Calculated properties

MgCu2SiSSe3 [Cm] (+0.8% biaxial strain in the (001) plane) was studied in MS2, where its hole mass (harmonic mean over directions) equals 0.547 m_e.

MgCd5Se3Te3 [Pm] was studied in SCAN, where its hole mass (harmonic mean over directions) equals 0.243 m_e.

Within GLLB-SC, SiSeO [P3_1] is found to have a hole mass (harmonic mean over directions) of 1.034 m_e.

C2MgN2Se2 [P21/c] was studied in r2SCAN, where its hole mass (harmonic mean over directions) equals 1.372 m_e.

Ca2HfS4 [Pbam] (on the lattice of Sr2HfS4) was studied in GLLB-SC, where its hole mass (harmonic mean over directions) equals 0.879 m_e.

AgCu2VSe4 [P-42m] was studied in r2SCAN, where its hole mass (harmonic mean over directions) equals 0.646 m_e, its shear modulus (Hill average) equals 16.38 GPa, its Young's modulus (Hill average) equals 42.01 GPa, its elastic constant C11 equals 68.12 GPa and its elastic constant C12 equals 17.51 GPa.

SiCl3 [R-3] ((0001) in-plane biaxial strain of -2.4%) was studied in rev-vdW-DF2 (remark: doubtful), where its hole mass (harmonic mean over directions) equals 2.291 m_e.

Within r2SCAN, CsCl3 [R-3m] (remark: doubtful) is found to have a hole mass (harmonic mean over directions) of 2.190 m_e.

Within GLLB-SC, GaAl2N3 [P3m1] (remark: doubtful) is found to have a hole mass (harmonic mean over directions) of 0.683 m_e.

CsCl-type strontium oxide (P = 5 GPa) was studied in LDA (remark: doubtful), where its hole mass (harmonic mean over directions) equals 0.745 m_e.

C16H12N2O8PtS4 [P-1] (P = 8 GPa) was studied in LDA (remark: doubtful), where its hole mass (harmonic mean over directions) equals 5.045 m_e.

Within r²SCAN+D3(BJ), ordered ZrNBr0.5I0.5 [Pmm2] (remark: doubtful) is found to have a hole mass (harmonic mean over directions) of 0.465 m_e.

Within HSE06, Cs2NiCl5 [P4/mmm] is found to have a hole mass (harmonic mean over directions) of 1.447 m_e, a shear modulus (Hill average) of 7.33 GPa, a Young's modulus (Hill average) of 18.21 GPa, a highest zone-centre vibration of the computed cell of 352.1 cm⁻¹, a largest spin moment on one atom of 1.014 μB and a Poisson's ratio (Hill average) of 0.243.

elpasolite Cs2NaInBr6 was studied in WC (remark: doubtful), where its hole mass (harmonic mean over directions) equals 1.201 m_e.

Within rSCAN, RbPbP [P63mc] (on the lattice of RbPbAs) is found to have a hole mass (harmonic mean over directions) of 0.538 m_e.

magnesium metagermanate ilmenite was studied in AM05, where its hole mass (harmonic mean over directions) equals 1.998 m_e.

Within PBEsol, CaGeTe2 [P4/mmm] (remark: doubtful) is found to have a hole mass (harmonic mean over directions) of 0.119 m_e.

Within HSE06, BaTl2Se2O8 [R-3m] (remark: doubtful: two programs disagree under PBEsol) is found to have a hole mass (harmonic mean over directions) of 2.717 m_e.

Within TM, PtZrSnSe6 [P312] is found to have a hole mass (harmonic mean over directions) of 0.464 m_e.

Ca3As2 [P63/mmc] was studied in TASK, where its hole mass (harmonic mean over directions) equals 1.708 m_e and its median energy of the optical transitions equals 5.501 eV.

LiTiPtGa [F-43m] was studied in PBEsol (remark: doubtful), where its hole mass (harmonic mean over directions) equals 1.067 m_e.

SnS2 [Fd-3m] (+2.4% shear strain between [001] and [110]) was studied in r2SCAN, where its hole mass (harmonic mean over directions) equals 0.855 m_e, its energy relative to the unstrained cell equals 1.646 meV/atom and its shear stress equals 0.930 GPa.

Within rVV10, C16H4Cl4N4 [P-1] (P = 0.5 GPa) (remark: doubtful) is found to have a hole mass (harmonic mean over directions) of 1.259 m_e.

Pb2Hg2S3Te [R3m] was studied in r2SCAN, where its hole mass (harmonic mean over directions) equals 0.776 m_e.